Simulation summary

compound; symmetry; case; functional; remark; result
a-Ga-Zn-O (cation ratio Ga:Zn = 2:1); -; "O atom (bonded to 2 Ga and 1 Zn; 2.73 Å from the defect) at an O vacancy holding two H (charge 0; as two H on metals; the missing O was bonded to 2 Ga and 2 Zn; nearest metals Zn at 1.7 Å, Ga at 2.0 Å, Ga at 2.2 Å, Zn at 2.4 Å and Zn at 3.5 Å)"; HSE06 on r²SCAN geometries; "such values missed their lab check; a learned potential made the glass"; C_Q(¹⁷O) 5.08 MHz
loss of one H atom from adsorbed NH₃ to the Mo(321) surface, leaving NH₂* and H*, at a fluorine precoverage of 10.8 atoms per nm²; -; simulation cell of 1.11 nm² in the surface plane; optB88-vdW//rev-vdW-DF2; not checked against measurements; ΔEr (each adsorbed species calculated separately) -0.11 eV
a single C adatom on Nb(110); -; -; r²SCAN+rVV10; the adatom is metastable, as it's lower once it enters or rearranges the surface; "d_min(adatom–Nb) at the lowest-energy adsorption site 2.05 Å; vertical distance above the outermost atom of the clean surface, at the minimum-energy site 0.25 Å; Bader charge at the most stable site -1.72 e; adatom local spin magnetic moment, magnitude, by Hirshfeld analysis at the energetically most favourable site 0.00 μ_B"
a-In-Zn-O (cation ratio In:Zn = 5:1); -; "10 non-hydroxyl O atoms (those within 4 Å of the defect) at interstitial H (charge -1; as a hydroxyl; nearest metals In at 2.6 Å, In at 2.6 Å, In at 2.7 Å, Zn at 2.9 Å and In at 2.9 Å)"; r2SCAN; "not checked against measurements; a learned potential made the glass; it may ionize in a larger cell; metals trap two of the electrons, and in HSE06 such forms are almost never as stable as charge +1; includes a lasting rearrangement of the glass; without the cell's charged background, about 0.2 eV higher per unit of positive charge"; average initial-state O 1s core-level binding energy shift relative to the same atoms in the defect-free structure 0.05 eV
gaseous Ni(MeCp); -; name: (methylcyclopentadienyl)nickel; G0W0@ωB97X-D3(BJ)//ωB97X-D3(BJ); not checked against measurements; "binding energy of occupied level 19, counted from the highest, with levels of like energy grouped 13.4 eV; binding energy of occupied level 20, counted from the highest, with levels of like energy grouped 14.3 eV; binding energy of occupied level 21, counted from the highest, with levels of like energy grouped 14.3 eV; binding energy of occupied level 22, counted from the highest, with levels of like energy grouped 16.3 eV; binding energy of occupied level 23, counted from the highest, with levels of like energy grouped 17.2 eV; binding energy of occupied level 24, counted from the highest, with levels of like energy grouped 17.6 eV"
amorphous phase of In-Ga-Zn-O with 3:1:2 cation stoichiometry; -; "O atom (neighbours Ga at 1.85 Å (which has 4 O), Zn at 2.00 Å (3 O), In at 2.05 Å (5 O), Zn at 2.42 Å (6 O); 2.78 Å from the defect) at an O vacancy (charge 0; the missing O was bonded to 1 In and 2 Zn; nearest metals Zn at 1.7 Å, Zn at 1.8 Å, In at 1.8 Å, In at 3.2 Å and Ga at 3.5 Å)"; HSE06 ΔSCF on r²SCAN geometries; "not checked against measurements; a learned potential made the glass"; O 1s core-level shift (CLS) from the mean O binding energy in the pristine film 0.38 eV
clean Si(001)-2×1; -; band of the symmetric N-H stretch of NH2 bonded to Ge (one mode per cell) at the reacting site after the step NH3(g) → NH2* + H* (at neighbouring atoms of two dimers in one row (bare Ge and bare Ge)), 2.4 nm² cell; r²SCAN+rVV10; the product may have lower forms; "harmonic frequency 3452 cm-1; anharmonic wavenumber ν̃_anh (Morse approximation) 3292 cm-1; harmonic vibrational frequency upon H-to-D isotopic substitution 2494 cm-1"
gaseous Ti(NEt2); -; name: (diethylamido)titanium; G0W0@ωB97X-D3(BJ)//ωB97X-D3(BJ); "not checked against measurements; a ground state's spin is unsure"; "binding energy of occupied level 13, counted from the highest, with levels of like energy grouped 15.8 eV; binding energy of occupied level 14, counted from the highest, with levels of like energy grouped 18.9 eV; binding energy of occupied level 15, counted from the highest, with levels of like energy grouped 20.0 eV; binding energy of occupied level 16, counted from the highest, with levels of like energy grouped 22.7 eV; binding energy of occupied level 17, counted from the highest, with levels of like energy grouped 24.3 eV; binding energy of occupied level 18, counted from the highest, with levels of like energy grouped 26.8 eV"
wurtzite AlN; P63mc; P on N's site, net spin 0 μB at charge +4 and 1 μB at charge +3; HSE06; "it has rearranged away from the named sites; the same atoms are lower as another defect; an unsure charge correction"; "offset ΔQ of the potential energy curve minima for charge states +4 and +3 5.11 amu^½ Å; largest atom displacement on changing charge state, +4/+3 0.73 Å"
hcp cobalt; -; V_Co-mediated Pt_Co diffusion, path: the lowest for long-range travel; RPBE; "a rival form or path lies close; this method missed its lab check"; "lowest principal value of the elastic dipole difference, saddle point minus orientation-averaged ground state (positive = expansive) -5.0 eV; ΔP2 (ΔP1 ≤ ΔP2 ≤ ΔP3), principal values of the saddle-point elastic dipole minus the orientation-averaged ground-state dipole, positive = expansive 0.1 eV; highest principal value of the activation elastic dipole tensor (saddle point minus orientation-averaged ground state, positive for expansion) 8.5 eV"
diffusion of the Co self-interstitial along the coincidence interface of B20 CoSi(001) with Ti(0001); -; coincidence lattice with 6:15 surface cells, θ = 0°, ε(Ti) = 3.4%, -0.5%; RPBE; "the same calculation in r2SCAN missed its lab check; an idealized interface; not relaxed in its magnetic state; the interface was relaxed in a higher electronic state"; E_segr vs the same defect in bulk CoSi (<0 = bound) -4.37 eV
Hf (hafnium); P6₃/mmc; rhenium on a lattice site; r2SCAN; not checked against measurements; dissolution energy of Re, referenced to bulk Re 0.83 eV
heavily bismuth-doped GaN (P63mc, 2.78% of the nitrogen replaced, 1.2×10²¹ dopant atoms/cm³); -; periodic dopants in the neutral charge state, lattice vectors of the r2SCAN-relaxed undoped host, spin-orbit effects omitted; HSE06 on r²SCAN geometries; not checked against measurements; "computed mean energy of the third-lowest impurity band in the gap (above the valence band edge) 1.56 eV; computed bottom of the third-lowest impurity band in the gap (above the valence band edge) 1.42 eV; computed top of the third-lowest impurity band in the gap (above the valence band edge) 1.72 eV; filling of the third-lowest impurity band in the gap 100 %; share on Bi of the third-lowest impurity band in the gap 35 %; share on Bi's neighbors of the third-lowest impurity band in the gap 19 %"
protonolysis reaction NiHCl(g) + H₂(g) → NiH₂(g) + HCl(g); -; -; collision-limit rate theory on ωB97M-V//ωB97X-D3(BJ); "this method missed its lab check on rates; no saddle was found, and the real rate may be far lower; a ground state's spin is unsure; one step's saddle wasn't found in DFT"; "log₁₀ of the upper-bound fraction of reactive collisions at 100 °C (infinite-pressure limit) -18.8; log₁₀ of the upper-bound fraction of reactive collisions at 200 °C (infinite-pressure limit) -14.8; log₁₀ of the upper-bound fraction of reactive collisions at 300 °C (infinite-pressure limit) -12.3; log₁₀ of the upper-bound fraction of reactive collisions at 400 °C (infinite-pressure limit) -10.5"
Zn2SnO4 (P4122) with Sb on 6.25% of the Sn sites (7.7×10²⁰ cm⁻³); -; periodic array of neutral dopants, at the undoped r2SCAN lattice, no spin-orbit coupling; TASK on r²SCAN geometries; the same calculation in HSE06 missed its lab check; "conductivity effective mass along c (pristine host, rigid-band model, same electron density) 0.421 m₀; optical effective mass normal to c of the undoped host at the same electron density in the rigid-band approximation 0.414 m₀"
TiN(100) with one Ti at 0.2 Å depth replaced by Zn; -; -; rev-vdW-DF2; "this method missed its lab check on pure metals; run without spin, though it may be magnetic"; "substitution energy of Zn for Ti relative to bulk Zn and bulk Ti 3.67 eV; segregation energy relative to the equivalent site 4.2 Å below the surface (negative if this site is favored) -0.56 eV"
amorphous In-Ga-Zn oxide (In:Ga:Zn = 1:1:2); -; "O atom (bonded to 1 In, 1 Ga and 1 Zn; to 1 In, 1 Ga and 2 Zn without the defect; 3.56 Å from the defect) at an O vacancy (charge +2; the missing O was bonded to 1 Ga and 3 Zn; nearest metals Zn at 2.1 Å, Zn at 2.3 Å, Ga at 2.9 Å, Zn at 2.9 Å and Zn at 3.4 Å)"; r2SCAN; "not checked against measurements; a learned potential made the glass; without the cell's charged background, about 0.2 eV higher per unit of positive charge; with the core hole its sign may differ"; "O 1s binding energy shift without final-state effects, relative to the O average in the defect-free film 0.17 eV; initial-state O 1s core-level shift (CLS) from the same atom's binding energy in the pristine structure -0.30 eV"
pristine NiSi(010) in the Pnma setting with b as the smallest lattice parameter; -; C atom (bonded to O and Ni, and to Si of the surface) of intact adsorbed Ni(CO)4, at a coverage of 0.89/nm²; RPBE ΔSCF on r²SCAN+rVV10 geometries; "its lab check passed, but had no case like this; the thin slab distorts; the surface is metastable, as it has a lower form; partly dissociated, with a bond stretched by over 18%; at best metastable, as a reacted form is lower"; binding energy of the C 1s photoemission line (zero at the Fermi level, calibrated using one measured line) 285.48 eV
the aqueous cleavage of the Al-As bond of AlCl2(H2O)-AsH2 (a cluster model of AlAs) by HF; -; 3 further explicit waters, etchant at 1 mol/L, direct path with no adduct; LC-ωPBE-D3(BJ)/SMD//B3LYP-D4; "this method missed its lab check; the metal has fewer neighbors than in many solids, so may react far more easily than its film; the metal may hold too few waters; ωB97M-V's barriers on metals are below measured ones"; "effective activation Gibbs energy at 25 °C (maximum rise above the lowest preceding minimum, reactants included) 64.5 kJ mol⁻¹; log10 of the pseudo-first-order Eyring rate constant per bond in s⁻¹ at 25 °C and 1 mol/L etchant 1.5"
SiH₂I₂* → SiHI₂* + H* over Si-terminated tetragonal MoSi₂(112) in the presence of 9.7 CO per nm²; -; simulation cell of 1.24 nm² in the surface plane; rev-vdW-DF2; "this method missed its lab check on clean surfaces' barriers; the layer has a lower arrangement that the search missed; the surface itself rearranges; counts from the reactant's rearranged layer; the top may be too high, as its layer is in a higher form than the reactant's; may include a further rebuilding of the surface"; apparent activation energy relative to the gas-phase reactant 3.09 eV
GaSb (gallium antimonide); F4̄3m; under [110] uniaxial tensile stress; HSE06 on r²SCAN geometries; on a coarse k-mesh that may miss the band edges; energy gap Eg at the strain of maximum r2SCAN stress 0.00 eV
Ni2Si; Pnma; Cu on Si's site, rich limits set by the pure elements or spontaneous vacancies, ignoring other compounds; RPBE on r²SCAN geometries; not checked against measurements; "Cu impurity formation energy in the Ni-rich limit, referenced to bulk Cu -0.27 eV; Cu impurity formation energy in the Si-rich limit, referenced to bulk Cu 1.27 eV"
Si dangling bond (backed by two Si and one O) with Sb in place of the Si near the interface of HfO2/SiO2 on Si(001); -; distance from interface 4 0.5 Å, within Si, underside (001) face adjoining SiO₂; r2SCAN; "one site in one model; not checked against measurements"; passivation reaction energy (negative if exothermic) exchanging atoms with rhombohedral Sb and Si (Fermi level at mid-gap of Si) 0.00 eV
adsorbate-free Au(111) surface; -; ordered monolayer of the alkyne C14H26 (R-C≡CH → RCC* + ½ H2, R = dodecyl), 3.92 × 10¹⁴ molecules/cm², 2 per cell; BEEF-vdW on rev-vdW-DF2 geometries; "not checked against measurements; without the herringbone reconstruction"; "grafting energy per molecule from the vapour onto the ungrafted surface (favourable when negative) 0.02 eV; work function of the surface without the monolayer 5.39 eV"